Within r²SCAN+rVV10, ordered In0.5Al0.5Se (C2/c, no. 15) is found to have an atomic volume of 26 Å³/atom. Within r2SCAN, Cl2F2Na2Zn (C2/m, no. 12) is found to have a Vzz(F) of 7.22 ×10²¹ V/m² and an asymmetry parameter η of the F EFG tensor of 0.01. Within r²SCAN+U, Co2Mn3Sn(PO4)6 (P1) is found to have an absolute local spin moment on Co including SOC of 2.64 μ_B and a net spin magnetisation including spin-orbit coupling of 11.00 μB per formula unit. AuCu2Pt (Pmmm, no. 47) was studied in r2SCAN, where its interband contribution to ε2 at 3 eV equals 10 and its interband contribution to ε2 at 5 eV equals 5.9. Within r²SCAN+rVV10, C6H6BIO2 (P-1, no. 2) is found to have a VB1–VB2 splitting of 0.06 eV. Within r2SCAN, NiPtRh6 (P4/mmm, no. 123) is found to have a Vzz(Ni) of -1.00 ×10²¹ V/m², an asymmetry parameter η of the Ni EFG tensor of 0.00, an absolute value of eQV_zz/h at the nickel nucleus of 3.92 MHz and a highest-frequency Ni NQR line of 1.96 MHz. Ir2Si2Th (P4/nmm, no. 129) was studied in r2SCAN, where its shear modulus μ equals 91.9 GPa, its Young's modulus of elasticity equals 240 GPa, its ν equals 0.30, its density equals 12.9 g cm⁻³, its bulk modulus of elasticity equals 204 GPa and its elastic anisotropy index Aᵁ equals 0.05. Within r2SCAN, Li2PPt (R3m, no. 160) is found to have an ε′(633 nm) of -4.7 and an imaginary part of the relative permittivity at 633 nm of 6.0.